Computed values

When the prereaction complex for the ligand exchange TiHBr3(g) + BH3(g) → TiH2Br2(g) + BH2Br(g) (spin-zero state) is calculated with ωB97X-D3(BJ), the Ti–Br separation for the bond that undergoes scission in the reaction is 2.31 Å, the Ti-Br Mayer bond order (bond broken by the reaction) is 1.25, the B–H separation for the bond that undergoes scission in the reaction is 1.26 Å, the B-H Mayer bond order (bond broken by the reaction) is 0.66, the Ti-H internuclear distance for the bond formed in going from reactants to products is 1.93 Å and the Mayer bond order (MBO) of the Ti–H bond created during the reaction is 0.30.
When the Ti(CH3O)Br3···CH3OH precursor complex on the gas-phase protolysis pathway to Ti(CH3O)2Br2 + HBr (spin-zero state) is calculated with ωB97X-D3(BJ), the Ti–Br separation for the bond that undergoes scission in the reaction is 2.42 Å, the Ti-Br Mayer bond order (bond broken by the reaction) is 0.93, the H–O separation for the bond that undergoes scission in the reaction is 0.97 Å, the H-O Mayer bond order (bond broken by the reaction) is 0.94, the Ti-O internuclear distance for the bond formed in going from reactants to products is 2.20 Å and the Mayer bond order (MBO) of the Ti–O bond created during the reaction is 0.33.
We ran ωB97X-D3(BJ) on an intermediate in the gas-phase ligand-exchange reaction MoO2Br2 + TiCl4 → MoO2BrCl + TiBrCl3 (singlet, whose only reacting bonds are the old Mo-Br and the new Mo-Cl, off the path) and found that its Ti-Br internuclear distance for the bond formed in going from reactants to products is 3.69 Å and its Mayer bond order (MBO) of the Ti–Br bond created during the reaction is 0.00.